{"formula": "dissociation of adsorbed CH3NH into adsorbed CH3N and H on the Al/Ir-terminated IrAl(110) surface", "xc": "harmonic transition-state theory on RPBE//rev-vdW-DF2", "log10 of the forward rate constant in s⁻¹ at 200 °C": 5.4, "log10 of the forward rate constant in s⁻¹ at 300 °C": 6.9, "log10 of the forward rate constant in s⁻¹ at 400 °C": 7.9, "log10 of the backward rate constant in site⁻¹ s⁻¹ at 300 °C and unit coverages": 3.7}
{"formula": "reaction Si(CH3)3(N(C(CH3)(NCH3))(CH3))* → Me-amd* + Si(CH3)3* on Cu(111)", "case": "Me-amd: N,N'-dimethylacetamidinate", "xc": "harmonic transition-state theory on r²SCAN+rVV10//rev-vdW-DF2", "remark": "the same calculation in rev-vdW-DF2 missed its lab check on barriers", "log10 of the forward rate constant in s⁻¹ at 200 °C": -1.2, "log10 of the forward rate constant in s⁻¹ at 300 °C": 1.1, "log10 of the forward rate constant in s⁻¹ at 400 °C": 2.6, "log10 of the backward rate constant in site⁻¹ s⁻¹ at 300 °C and unit coverages": -2.1, "log10 of the probability of reaction per surface impingement from the gas at 300 °C": -7.5}
{"formula": "the reaction CNC(CH3)NC* + O* → CNC(CH2)NC* + OH* on Co(0001)", "xc": "harmonic transition-state theory on r²SCAN+rVV10//rev-vdW-DF2", "remark": "the same calculation in rev-vdW-DF2 missed its lab check on barriers", "common logarithm of the rate constant of the forward reaction in s⁻¹ per site, at 200 °C and unit coverages": -0.3, "common logarithm of the rate constant of the forward reaction in s⁻¹ per site, at 300 °C and unit coverages": 1.8, "common logarithm of the rate constant of the forward reaction in s⁻¹ per site, at 400 °C and unit coverages": 3.2, "log10 of the backward rate constant in site⁻¹ s⁻¹ at 300 °C and unit coverages": 8.0}
{"formula": "reaction Mo(PhEt)2* → Mo(PhEt)* + PhEt* on Mo(321)", "case": "PhEt: ethylbenzene", "xc": "harmonic transition-state theory on rev-vdW-DF2", "remark": "this method missed its lab check on barriers; the barrier may be too low, as DFT didn't follow the whole path", "log10 of the forward rate constant in s⁻¹ at 200 °C": 9.3, "log10 of the forward rate constant in s⁻¹ at 300 °C": 10.0, "log10 of the forward rate constant in s⁻¹ at 400 °C": 10.4, "log10 of the backward rate constant in site⁻¹ s⁻¹ at 300 °C and unit coverages": 6.1, "log10 of the probability of reaction per surface impingement from the gas at 300 °C": 0.0}
{"formula": "reaction MeCpH* → (MeCp)* + H* on Ru(0001)", "case": "MeCpH: 1-methylcyclopentadiene", "xc": "harmonic transition-state theory on rev-vdW-DF2", "remark": "this method missed its lab check on barriers", "log10 of the forward rate constant in s⁻¹ at 200 °C": 11.8, "log10 of the forward rate constant in s⁻¹ at 300 °C": 12.1, "log10 of the forward rate constant in s⁻¹ at 400 °C": 12.3, "log10 of the backward rate constant in site⁻¹ s⁻¹ at 300 °C and unit coverages": 4.6, "log10 of the probability of reaction per surface impingement from the gas at 300 °C": 0.0}
{"formula": "the reaction Al(C2H5)2* → Al(C2H5)* + C2H5* on Al-terminated θ-CuAl2(001)", "xc": "harmonic transition-state theory on RPBE//rev-vdW-DF2", "log10 of the forward rate constant in s⁻¹ at 200 °C": 12.1, "log10 of the forward rate constant in s⁻¹ at 300 °C": 12.2, "log10 of the forward rate constant in s⁻¹ at 400 °C": 12.2, "log10 of the backward rate constant in site⁻¹ s⁻¹ at 300 °C and unit coverages": 8.0}
{"formula": "surface reaction Al(C2H5)3* + TaF5* ⟶ Al(C2H5)3F* + TaF4* on the Al-terminated Al3Ta(110) slab", "xc": "harmonic transition-state theory on r²SCAN+rVV10//rev-vdW-DF2", "remark": "the same calculation in rev-vdW-DF2 missed its lab check on barriers; only an estimate, as no saddle converged; further bonds break past the saddle", "common logarithm of the rate constant of the forward reaction in s⁻¹ per site, at 200 °C and unit coverages": 11.3, "common logarithm of the rate constant of the forward reaction in s⁻¹ per site, at 300 °C and unit coverages": 11.6, "common logarithm of the rate constant of the forward reaction in s⁻¹ per site, at 400 °C and unit coverages": 11.8, "log10 of the backward rate constant in site⁻¹ s⁻¹ at 300 °C and unit coverages": 9.4}
{"formula": "H loss from CHNH2* to give CNH2* and H* on the N-terminated (10-11) facet of epsilon-TaN", "xc": "harmonic transition-state theory on RPBE//rev-vdW-DF2", "log10 of the forward rate constant in s⁻¹ at 200 °C": 3.2, "log10 of the forward rate constant in s⁻¹ at 300 °C": 4.9, "log10 of the forward rate constant in s⁻¹ at 400 °C": 6.2, "log10 of the backward rate constant in site⁻¹ s⁻¹ at 300 °C and unit coverages": 2.0}
{"formula": "CF3(ads) → CF2(ads) + F(ads) on the Ir(111) surface", "xc": "harmonic transition-state theory on r²SCAN+rVV10//rev-vdW-DF2", "remark": "the same calculation in rev-vdW-DF2 missed its lab check on barriers", "log10 of the forward rate constant in s⁻¹ at 200 °C": 9.6, "log10 of the forward rate constant in s⁻¹ at 300 °C": 10.1, "log10 of the forward rate constant in s⁻¹ at 400 °C": 10.4, "log10 of the backward rate constant in site⁻¹ s⁻¹ at 300 °C and unit coverages": 11.0}
{"formula": "SiF2CH3* → CH3* + SiF2* on the Si-terminated (10-11) surface of hexagonal MoSi2", "xc": "harmonic transition-state theory on RPBE//rev-vdW-DF2", "log10 of the forward rate constant in s⁻¹ at 200 °C": 3.7, "log10 of the forward rate constant in s⁻¹ at 300 °C": 5.1, "log10 of the forward rate constant in s⁻¹ at 400 °C": 6.1, "log10 of the backward rate constant in site⁻¹ s⁻¹ at 300 °C and unit coverages": 3.8}
{"formula": "HCOO(ads) → HCO(ads) + O(ads) on the Rh(211) surface", "xc": "harmonic transition-state theory on RPBE//rev-vdW-DF2", "log10 of the forward rate constant in s⁻¹ at 200 °C": -5.4, "log10 of the forward rate constant in s⁻¹ at 300 °C": -2.3, "log10 of the forward rate constant in s⁻¹ at 400 °C": -0.1, "log10 of the backward rate constant in site⁻¹ s⁻¹ at 300 °C and unit coverages": 4.8}
{"formula": "the reaction SiHCl3* → SiHCl2* + Cl* on Si-terminated HfSi(210) (axes b < c < a)", "xc": "harmonic transition-state theory on rev-vdW-DF2", "remark": "this method missed its lab check on barriers; the barrier may be too low, as DFT didn't follow the whole path; it probably has a faster way to split", "log10 of the forward rate constant in s⁻¹ at 200 °C": 11.4, "log10 of the forward rate constant in s⁻¹ at 300 °C": 11.6, "log10 of the forward rate constant in s⁻¹ at 400 °C": 11.7, "log10 of the backward rate constant in site⁻¹ s⁻¹ at 300 °C and unit coverages": 3.3, "log10 of the probability of reaction per surface impingement from the gas at 300 °C": 0.0}